First-principles data

When Pt on the Ca site in calcium metagermanate perovskite (Pnma) (1/8 substitution) is calculated with r2SCAN, the substitution energy E_sub is 8.65 eV.
When Nb on the vanadium site (site 2 of 2) in HfV2MoO10 (Pmn21) (1/4 substitution) is calculated with r2SCAN, the substitution energy E_sub is -0.61 eV.
When a sheet of Sb2SSeTe (C2/m) (1 layer) is calculated with r²SCAN+D3(BJ), the enthalpy of formation is -0.20 eV atom⁻¹.
When a neutral Br-on-Mn antisite defect in RbMnCl2Br (I4/mcm) (supercell size: 40 atoms) is calculated with r²SCAN+rVV10, the total spin moment per cell is 2 μB and the largest on-site spin moment is 4.539 μB.
When the (001) surface of Zr2Ge (P4/nmm) (7.7 Å film) is calculated with BEEF-vdW, the surface energy σ is 1.76 J m⁻².
We ran HSE06 on Pb on the Tl site in LaPdTl (P31m) (1/9 substitution) and found that its electronic density of states near the Fermi level (within about 0.4 eV) is 0.517 states/eV per atom.
When a (001) slab of RuPt2 (I4/mmm) (17.5 Å slab) is calculated with rev-vdW-DF2 (remark: doubtful: it includes the strain energy of another functional's geometry), the surface energy σ is 1.99 J m⁻².
We ran HSE06+BSE on beryllium sulfide (BeS) (P-3m1) and found that its n at 589 nm including e–h interaction is 2.334.
We ran r2SCAN on a neutral Au vacancy in BaAu2AgGa (I-4m2) (25-atom cell) and found that its average outward relaxation of the first-neighbor shell around the defect is -0.159 angstrom and its displacement d_max of the most displaced host atom is 0.798 angstrom.
When the (010) surface of TiNb2Mo6 (P-1) (13.3 Å film) is calculated with PBEsol, the calculated E_gap is 0.00 eV.
We ran PBEsol on CdPt2Ga (Fmmm) and found that its average volume per atom is 15.6 Å^3/atom.
When S on the O site (site 2 of 2) in chromium dioxide (CrO2) (Pnma) (6.25% S doping) is calculated with LDA, the electronic density of states near the Fermi level (within about 0.4 eV) is 0.403 states/eV per atom, the degree of spin polarisation around EF is 97.32 %, the total spin moment per cell is 16 μB and the largest on-site spin moment is 2.094 μB.
We ran PBEsol on a neutral N-on-Br antisite defect in Li5NBr2 (Immm) (supercell size: 40 atoms) and found that its total spin moment per cell is 2 μB and its largest on-site spin moment is 0.717 μB.
We ran rev-vdW-DF2 on a (001) slab of YScN2 (I41/amd) (9.3 Å slab) and found that its calculated E_gap is 0.18 eV.
We ran r2SCAN on a (100) slab of K2HgGeSe4 (I-42m) (15.9 Å slab) and found that its surface energy σ is 0.23 J m⁻².
When Pt on the Ta site in tantalum pentoxide (Ta2O5) (Pmmn) (12.5% Pt doping) is calculated with LDA (remark: doubtful), the total spin moment per cell is 0.364 μB and the largest on-site spin moment is 0.114 μB.